{"compound": "Tl2ReBr6", "space_group": "C2/m", "system": "sheet, 2 layers", "method": "LDA", "remark": "not the ground state", "calculated band gap [eV]": 0.38}
{"compound": "Cu2NiAsS4", "space_group": "I-42m", "system": "(100) surface, 7.8 Å film", "method": "HSE06", "calculated band gap [eV]": 0.00}
{"compound": "ordered In0.5Ga0.5S0.5Se0.5", "space_group": "P3m1", "system": "2D sheet, 1-layer", "method": "rMGGAC", "calculated band gap [eV]": 2.60}
{"compound": "Al3Pd2PtZr3", "space_group": "P-62m", "system": "(10-10)-oriented surface, film 11.9 angstroms in thickness", "method": "r2SCAN+SOC", "calculated band gap [eV]": 0.00}
{"compound": "WCo", "space_group": "P63/mmc", "system": "(10-10) surface, 8.3 Å film", "method": "r2SCAN", "calculated band gap [eV]": 0.00}
{"compound": "Al2CuNi3", "space_group": "Cmmm", "system": "(100)-oriented surface, film 5.2 angstroms in thickness", "method": "HSE06", "calculated band gap [eV]": 0.00}
{"compound": "BiRhSr", "space_group": "P2_1/m", "system": "(010)-oriented surface, film 11.3 angstroms in thickness", "method": "HSEsol", "calculated band gap [eV]": 0.00}
{"compound": "Ge2O3", "space_group": "R-3", "method": "GW (G0W0 from PBEsol)", "calculated band gap [eV]": 4.18}
{"compound": "Al4Rh5Zr", "space_group": "P4/mmm", "method": "HSE06", "calculated band gap [eV]": 0.00}
{"compound": "NiSrSi2", "space_group": "R3m", "system": "(11-20)-oriented surface, film 9.7 angstroms in thickness", "method": "optB86b-vdW", "calculated band gap [eV]": 0.00}
{"compound": "Ga3AlPSb3", "space_group": "P3m1", "system": "(11-20) surface, 4.2 Å film", "method": "HISS+SOC", "calculated band gap [eV]": 2.18}
{"compound": "Zn2Ni3W", "space_group": "P4/mmm", "system": "(101)-oriented surface, film 5.1 angstroms in thickness", "method": "r2SCAN", "calculated band gap [eV]": 0.00}
{"compound": "InZnAsTe", "space_group": "R3m", "system": "(11-20)-oriented surface, film 6.4 angstroms in thickness", "method": "HSEsol+SOC", "calculated band gap [eV]": 1.32}
{"compound": "ZrAuGa", "space_group": "F-43m", "system": "(110) surface, 8.8 Å film", "method": "HSE06", "calculated band gap [eV]": 0.00}
{"compound": "Al4Zn4Ag3", "space_group": "P-1", "method": "HSE06", "calculated band gap [eV]": 0.00}
{"compound": "In2AgTe3I", "space_group": "Cm", "system": "(010)-oriented surface, film 6.7 angstroms in thickness", "method": "HSE06", "calculated band gap [eV]": 1.21}
{"compound": "Cd2In2O5", "space_group": "R3m", "system": "(11-20) surface, 5.3 Å film", "method": "r2SCAN", "calculated band gap [eV]": 0.91}
{"compound": "Pt3MgO8", "space_group": "R-3m", "system": "2D sheet, 2L", "method": "HSE06+D3(BJ)", "calculated band gap [eV]": 0.00}
{"compound": "GaZn3Sr3", "space_group": "P-1", "method": "MS0", "calculated band gap [eV]": 0.00}
{"compound": "ZnMg2O3", "space_group": "Cmc2_1", "system": "(100)-oriented surface, film 9.8 angstroms in thickness", "method": "HSE06", "calculated band gap [eV]": 4.10}
{"compound": "Mo2WO6", "space_group": "P4_2/mnm", "system": "(001)-oriented surface, film 4.0 angstroms in thickness", "method": "r2SCAN", "calculated band gap [eV]": 0.00}
{"compound": "Sn2MgSb2", "space_group": "Cmc2_1", "system": "(100)-oriented surface, film 9.5 angstroms in thickness", "method": "HSE06", "calculated band gap [eV]": 0.00}
{"compound": "V3Ru4Ni", "space_group": "I4/mmm", "method": "HSE06", "calculated band gap [eV]": 0.00}
{"compound": "PdGeS3", "space_group": "Cmc2_1", "method": "HLE16", "calculated band gap [eV]": 0.82}